reaction Hf(CH3)2Cp2* → Hf(CH3)Cp2* + CH3* on Si-terminated HfSi(210) (axes b < c < a)
functional: optB88-vdW//rev-vdW-DF2
remark: this method puts whole depositions too far uphill
reaction energy (each species adsorbed separately): -0.12 eV

Nb(110) slab with a single H-for-Nb substitution at 4.6 Å depth, H sitting off-center within the vacancy, E_f of the vacancy included
functional: BEEF-vdW on rescaled rev-vdW-DF2 geometries
remark: the same calculation in rev-vdW-DF2 missed its lab check on pure metals
substitution energy (H taken from gaseous ½ H2, Nb returned to solid Nb): 2.24 eV

a-InGaZnO (In:Ga:Zn = 1:2:1), O atom (bonded to 2 Ga and 1 Zn; to 3 Ga without the defect; 3.90 Å from the defect) at an O vacancy with one H 2.4 Å away (charge -1; as H on metal; the missing O was bonded to 3 Ga; the metals nearest to the vacant site are Ga at 1.4 Å, Zn at 2.0 Å, Ga at 2.3 Å, Zn at 3.0 Å and Ga at 3.2 Å)
functional: r2SCAN meta-GGA
remark: such values missed their lab check; a learned potential made the glass; metals trap two of the electrons, and in HSE06 such forms are almost never as stable as charge +1
quadrupole coupling C_Q of ¹⁷O: 4.42 MHz
field-gradient asymmetry η: 0.64

zinc blende GaN with Mg on 16.7% of the cation sites and Ta on 8.33% of the cation sites, stress-free, one quasi-random Ga36Mg8Ta4N48 cell
functional: r²SCAN+rVV10
mean Bader charge of Ga: 1.64 e
mean Bader charge of Ta: 2.48 e
mean Bader charge of Mg: 1.69 e
mean Bader charge of N: -1.71 e

adsorbate-free W (110) facet, C atom (bonded to 3 H and Al) of intact adsorbed AlMe2Cl, at a coverage of 0.88/nm²
functional: r²SCAN+rVV10
remark: at best metastable, as a reacted form is lower
bond length C-H: 1.09 Å
bond length C-Al: 1.96 Å
height above the adsorbate-free surface's top heavy atom: 3.8 Å

splitting of surface-bound Si2H6 into 2 surface-bound SiH3 fragments on molybdenum(321) with a pre-existing fluorine coverage of 10.8 atoms per nm², lateral cell area: 1.11 nm²
functional: harmonic transition-state theory on RPBE//rev-vdW-DF2
remark: the layer rearranges into a higher form than its reference, and a lower one may exist; the barrier may be too low, as DFT didn't follow the whole path
log10 of the backward rate constant in s⁻¹ (300 °C, per site at unit coverages): 2.6
log10 of the reaction probability per collision from the gas (300 °C, if the layer doesn't block it): -15.4

splitting of surface-bound SiI2OC(CH3)(CHC(CH3)(O)) into acac* and SiI2* on the Co/Si-terminated (110) facet of CoSi2, acac: acetylacetonate
functional: RPBE//rev-vdW-DF2
remark: not checked against measurements; an adsorbate has partly split
reaction energy (each species adsorbed separately): -0.04 eV

amorphous In-Ga oxide (In:Ga = 2:1), O atom (bonded to 2 In and 1 Ga at 1.84 to 2.32 Å), defect-free, quenched sample 5
functional: r2SCAN meta-GGA
remark: such values missed their lab check; a learned potential made the glass
quadrupole coupling C_Q of ¹⁷O: 3.66 MHz
field-gradient asymmetry η: 0.89

α-cristobalite SiO2(101) surface with 4.9 single silanols/nm², etch step (*O)TiF3 + H2O(g) → *OH + TiF3(OH)(g) (H2O breaking the last Ti-O back bond; once the site has reacted with 2 HF; Ti in place of the reacting Si atom; the site also has a dative bond to *OH), 1.63 nm² slab model
functional: HSE06-D3(BJ)//r²SCAN+rVV10
remark: not checked against measurements
adsorption energy before reaction (negative if bound): -0.57 eV
reaction energy (from the separated reactants to the separated products): 0.77 eV
reaction energy (from the separated reactants to the separated products, at the best site found): 0.73 eV
reaction energy (from the separated reactants to the adsorbed products, before desorption): -0.35 eV
desorption energy of the gaseous product: 1.12 eV

an extra H atom in amorphous Ta50C25N25, mean over cells, no tunneling
functional: r²SCAN + harmonic transition-state theory
remark: not checked against measurements; the chain of hops may not join up in DFT; a cell of the glass isn't fully settled; the settled glass's own saddles weren't calculated, which makes the barrier unsure; for H in metallic glasses such barriers are mostly above the measured ones; a learned potential made the glass; may be off by several orders of magnitude
log10 of the diffusivity in m²/s (25 °C): -32.8
log10 of the diffusivity in m²/s (100 °C): -27.4
log10 of the diffusivity in m²/s (400 °C): -18.0

hydroxylated monoclinic HfO2(-111), with 2.3 terminal OH and 2.3 bridging OH per nm², band of the Si-O stretch of O bonded to Hf and Si (one mode per cell) at the reacting site after the step O-H* + Si2Cl6 → O-Si(SiCl3)Cl2* + HCl (SiCl3 = trichlorosilyl), 1.3 nm² cell
functional: rev-vdW-DF2
remark: not checked against measurements; the product may have lower forms
infrared intensity (per cell, field normal to the surface): 82 km/mol

bare Al(111), ordered monolayer of the phosphonic acid C4H11O3P (R-PO(OH)2 → RPO3H* + ½ H2, R = butyl), 4.84 molecules per nm², 1 per cell
functional: optB88-vdW on rev-vdW-DF2 geometries
remark: this kind of calculation missed its lab check; such changes were mostly too negative; noisy by about 0.05 eV; a thicker slab binds a little more weakly
change in work function on coating: -2.10 eV

Ta4N5 (I4/m), Hf migration by the interstitial mechanism
functional: optB86b-vdW on r²SCAN geometries
remark: not checked against measurements
migration barrier (along [001]): 5.59 eV
upper bound on the migration barrier (in all three dimensions): 5.59 eV
solution energy at the highest saddle (against bulk Hf): 4.64 eV

4H-SiC(0001):H (1 ML H on the top Si layer) after substitution of 12.2 H nm⁻² by Cl, removal of one surface atom as CCl4(g), A = 0.98 nm² per surface cell
functional: r²SCAN+rVV10
remark: not checked against measurements; a rebuilt layer, which a real surface needn't reach; an upper bound; on the hexagonally stacked one of this polytype's two terraces
removal energy (at the easiest site found, with any ligands taken from the surface): 11.61 eV

Ge-I, defect pair of a substitutional N impurity and a substitutional C impurity (N_Ge–C_Ge), at the measured lattice, charge -2, spin 1/2, about C1 symmetry, nucleus: N with 1 C at 1.24 Å and 1 Ge at 1.86 Å, part of the defect, 4.2 Å from the atom with the most spin
functional: HSE06 hybrid DFT
remark: probably depends on the cell's size
principal ¹⁴N hyperfine value (smallest in size): 0.70 MHz
principal ¹⁴N hyperfine value (middle in size): 0.73 MHz
principal ¹⁴N hyperfine value (largest in size): 0.79 MHz
core-polarization part of the isotropic ¹⁴N hyperfine coupling: 0.04 MHz

amorphous oxide of In and Zn in the atomic ratio 5:1, Zn atom (bonded to 4 O; 3.82 Å from the defect) at interstitial H (charge -1; as H on metal; nearest metals Zn at 1.7 Å, In at 1.9 Å, In at 2.3 Å, In at 3.1 Å and In at 3.4 Å)
functional: HSE06 on r²SCAN geometries
remark: such values missed their lab check; a learned potential made the glass; usually not the lowest form at this charge
quadrupole coupling C_Q of ⁶⁷Zn: 21.2 MHz